{"formula": "Rb2TeO2F4", "sg": "I4/m", "case": "-2.4% uniaxial strain along [001]", "xc": "r2SCAN+D3(BJ)", "static relative permittivity": 5.0}
{"formula": "ZrPd2O6", "sg": "P-31m", "case": "+0.5% uniaxial strain along [1-100]", "xc": "DFT (r2SCAN)", "static relative permittivity": 23.0}